Calculated properties

PaLiPN in P4/nmm was studied in r²SCAN shifted to the HSE06 gap, where its refractive index for 589 nm light polarised normal to the c axis equals 4.59 and its refractive index for 589 nm light polarised parallel to the c-axis equals 4.73.
Within r²SCAN+rVV10 shifted to the HSE06 gap, C2H6Te2 in C2/c is found to have a refractive index (589 nm, 6° from c) of 2.13, a refractive index along the b axis at 589 nm of 2.17 and a refractive index at 589 nm nearly normal to the bc plane of 4.23.
ordered BaTe0.5Se2.5 in Cm was studied in r²SCAN+rVV10 shifted to the HSE06 gap, where its index of refraction at 23° to the a-axis for a wavelength of 589 nm equals 2.85, its refractive index along the b axis at 589 nm equals 3.50 and its refractive index (589 nm, 64° from c) equals 2.53.
ZnMn3O10 in P-1 was studied in r²SCAN+U+rVV10 shifted to the HSE06 gap, where its refractive index n for 589 nm light polarised normal to (001) equals 1.88, its index of refraction at 45° to the a-axis for a wavelength of 589 nm equals 2.21 and its 589 nm refractive index along an indicatrix axis inclined at 15° to b equals 2.27.
ErH3S3O12-II was studied in r²SCAN shifted to the HSE06 gap, where its index of refraction at 589 nm almost perpendicular to the ab-plane equals 1.59, its refractive index along the b axis at 589 nm equals 1.60 and its index of refraction at 7° to the a-axis for a wavelength of 589 nm equals 1.62.
Within r²SCAN+rVV10 shifted to the HSE06 gap, ordered RbYTe0.5Se1.5 in P3m1 is found to have a refractive index for 589 nm light polarised normal to the c axis of 2.56 and a refractive index for 589 nm light polarised parallel to the c-axis of 2.39.
TaMnBa2O6 in C2/c was studied in r²SCAN+U shifted to the HSE06 gap, where its index of refraction at 34° to the a-axis for a wavelength of 589 nm equals 2.27, its refractive index along the b axis at 589 nm equals 2.29 and its refractive index (589 nm, 52° from c) equals 2.33.
Ba9Ge4O in I4/m was studied in r²SCAN shifted to the HSE06 gap, where its refractive index for 589 nm light polarised normal to the c axis equals 2.76 and its refractive index for 589 nm light polarised parallel to the c-axis equals 3.20.
Within r²SCAN shifted to the HSE06 gap, ordered K1.5Na0.5CuH3 in P-3m1 is found to have a refractive index for 589 nm light polarised normal to the c axis of 1.84 and a refractive index for 589 nm light polarised parallel to the c-axis of 1.83.
MoRb2Br5Cl in Fmm2 was studied in r²SCAN+U+rVV10 shifted to the HSE06 gap, where its index of refraction for a-polarized light (589 nm) equals 2.13, its refractive index along the b axis at 589 nm equals 2.02 and its refractive index for 589 nm light polarised parallel to the c-axis equals 2.18.
V6KO11 in P21 was studied in r²SCAN+U shifted to the HSE06 gap, where its index of refraction at 17° to the a-axis for a wavelength of 589 nm equals 3.06, its refractive index along the b axis at 589 nm equals 2.78 and its refractive index (589 nm, 46° from c) equals 3.20.
Within r²SCAN+U shifted to the HSE06 gap, VTi2Sr3O8 in P-3m1 is found to have a refractive index for 589 nm light polarised normal to the c axis of 2.21 and a refractive index for 589 nm light polarised parallel to the c-axis of 2.25.
Within r²SCAN+rVV10 shifted to the HSE06 gap, US2Br2 in C2/m is found to have a refractive index (589 nm, 39° from c) of 2.09, an index of refraction at 18° to the a-axis for a wavelength of 589 nm of 2.22 and a refractive index along the b axis at 589 nm of 2.27.
Within r²SCAN+rVV10 shifted to the HSE06 gap, NpNaCl4 in Imma is found to have an index of refraction for a-polarized light (589 nm) of 1.63, a refractive index along the b axis at 589 nm of 1.72 and a refractive index for 589 nm light polarised parallel to the c-axis of 1.70.
ThTl2Br6 in P21/c was studied in r²SCAN+rVV10 shifted to the HSE06 gap, where its index of refraction at 20° to the a-axis for a wavelength of 589 nm equals 2.07, its refractive index (589 nm, 54° from c) equals 2.08 and its refractive index along the b axis at 589 nm equals 2.09.
Sr2Li3C6O6N6F in P63/m was studied in r²SCAN shifted to the HSE06 gap, where its refractive index for 589 nm light polarised normal to the c axis equals 1.93 and its refractive index for 589 nm light polarised parallel to the c-axis equals 1.60.
Within r²SCAN+rVV10 shifted to the HSE06 gap, Ac2PrCs3Te6 in C2/m is found to have a refractive index n for 589 nm light polarised normal to (001) of 2.48, a refractive index along the b axis at 589 nm of 2.65 and an index of refraction for a-polarized light (589 nm) of 2.65.
Within r²SCAN+U+rVV10 shifted to the HSE06 gap, MoAg2CsBr8 in P-1 is found to have a refractive index (589 nm, 37° from c) of 2.04, an index of refraction at 22° to the a-axis for a wavelength of 589 nm of 1.92 and a 589 nm refractive index along an indicatrix axis inclined at 42° to b of 2.39.
V2Co2PbO8 in I41cd was studied in r²SCAN+U shifted to the HSE06 gap, where its refractive index for 589 nm light polarised normal to the c axis equals 2.35 and its refractive index for 589 nm light polarised parallel to the c-axis equals 2.32.
Within r²SCAN+rVV10 shifted to the HSE06 gap, Rb2LiPa2Se6 in C2/m is found to have a refractive index along the b axis at 589 nm of 2.13, an index of refraction at 589 nm almost perpendicular to the ab-plane of 2.32 and an index of refraction at 3° to the a-axis for a wavelength of 589 nm of 2.59.
MgKAs in P4/nmm was studied in r²SCAN+rVV10 shifted to the HSE06 gap, where its refractive index for 589 nm light polarised normal to the c axis equals 2.94 and its refractive index for 589 nm light polarised parallel to the c-axis equals 2.79.
Within r²SCAN+U+rVV10 shifted to the HSE06 gap, CrSbBr6 in C2 is found to have an index of refraction at 589 nm almost perpendicular to the ab-plane of 2.36, a 589 nm refractive index along an indicatrix axis inclined at 30° to b of 2.47 and an index of refraction at 31° to the a-axis for a wavelength of 589 nm of 2.47.
Within r²SCAN shifted to the HSE06 gap, Ga2BaO4 in Cmc21 is found to have an index of refraction for a-polarized light (589 nm) of 1.79, a refractive index along the b axis at 589 nm of 1.81 and a refractive index for 589 nm light polarised parallel to the c-axis of 1.80.
Within r²SCAN shifted to the HSE06 gap, BiAc2K3O6 in C2/m is found to have a refractive index n for 589 nm light polarised normal to (001) of 1.95, an index of refraction for a-polarized light (589 nm) of 2.08 and a refractive index along the b axis at 589 nm of 2.08.